LAK + Boltzmann transport with a constant mean free path run on Ir3V in #221, at the r2SCAN equilibrium geometry (remark: the same calculation in r2SCAN missed its lab check) finished: 295 K ordinary Hall coeff. (low field, − for electrons, + for holes) = 0.189 ×10⁻¹⁰ m³/C
HSE06 + Boltzmann transport with a constant mean free path run on IrLaAs in #109, at the r2SCAN equilibrium geometry (remark: the same calculation in r2SCAN missed its lab check; a component's sign depends on the scattering that is assumed) finished: ordinary Hall coefficient R_0 at 295 K in a weak field parallel to a (negative for electron-like carriers) = 3.81 ×10⁻¹⁰ m³/C, low-field ordinary Hall coeff. (295 K, B ∥ c, n-type negative) = 0.630 ×10⁻¹⁰ m³/C, direction-averaged ordinary low-field Hall coefficient R_H at 295 K (negative for electrons) = 2.75 ×10⁻¹⁰ m³/C